DFT results

Task: estimate the PBEsol on rescaled r2SCAN geometries result for NbSi2 [P6222] (remark: not checked against measurements).
Answer: area-normalised bulk conductance in the ballistic limit ([0001] direction, 300 K) 0.351 ×10¹⁵ S/m²